Simulation summary

compound & method & remark & result \\
\hline
Pd in place of one Co atom in the top plane of the ferromagnetic Co(0001) surface & rev-vdW-DF2 & this method missed its lab check on pure metals & substitution energy (Pd taken from solid Pd, Co returned to ferromagnetic solid Co) -0.27 eV; segregation energy (from the like site 4.0 Å deep, negative if this site is favored) -0.65 eV \\
the reaction HfBr2* + H* → HfBr* + HBr* on Si-terminated HfSi(210) (axes b < c < a) & rev-vdW-DF2 & the saddle is mainly another motion than the bond's breaking & Hf-Br distance in the transition state (breaking bond) 3.90 Å; Br-H distance in the transition state (forming bond) 1.50 Å; magnitude of the transition state's imaginary frequency (rigid slab) 302 cm-1; net Bader charge on the adsorbate in the transition state 0.29 e; zero-point correction to the forward barrier -0.05 eV \\